{"formula": "monoclinic Pd8AuAl2", "sg": "#12", "xc": "r²SCAN", "formation enthalpy [eV/atom]": -0.50}
{"formula": "monoclinic MgInSi", "sg": "#11", "xc": "r²SCAN", "formation enthalpy [eV/atom]": -0.03}
{"formula": "orthorhombic TaRu16Si15", "sg": "#47", "xc": "r²SCAN", "formation enthalpy [eV/atom]": -0.63}
{"formula": "BeMn2F6", "sg": "I41/acd", "xc": "r²SCAN+U", "formation enthalpy [eV/atom]": -3.10}
{"formula": "orthorhombic HfGe3", "sg": "#51", "xc": "r²SCAN", "formation enthalpy [eV/atom]": -0.15}
{"formula": "Mn4AlF15", "sg": "C2/c", "xc": "r²SCAN+U", "formation enthalpy [eV/atom]": -2.98}
{"formula": "CaCuAs", "sg": "P63/mmc", "xc": "r²SCAN", "formation enthalpy [eV/atom]": -0.95}
{"formula": "orthorhombic NiScF7", "sg": "#74", "xc": "r²SCAN", "formation enthalpy [eV/atom]": -2.75}
{"formula": "monoclinic TiPtCu2", "sg": "#11", "xc": "r²SCAN", "formation enthalpy [eV/atom]": -0.47}
{"formula": "monoclinic Cu3ScO3", "sg": "#3", "xc": "r²SCAN", "formation enthalpy [eV/atom]": -1.58}
{"formula": "monoclinic BiRhRuO6", "sg": "#11", "case": "ISPIN = 1", "xc": "r²SCAN+rVV10", "formation enthalpy [eV/atom]": -1.09}
{"formula": "monoclinic BiSnCl5", "sg": "#4", "xc": "r²SCAN+rVV10", "formation enthalpy [eV/atom]": -1.21}
{"formula": "orthorhombic MnFe5B3", "sg": "#38", "xc": "r²SCAN", "formation enthalpy [eV/atom]": -0.17}
{"formula": "Sc4Si3", "sg": "I-43d", "xc": "r²SCAN", "formation enthalpy [eV/atom]": -0.77}
{"formula": "tetragonal VBrF2", "sg": "#123", "xc": "r²SCAN+U", "formation enthalpy [eV/atom]": -2.38}
{"formula": "monoclinic GdZn3O4", "sg": "#11", "xc": "r²SCAN", "formation enthalpy [eV/atom]": -2.10}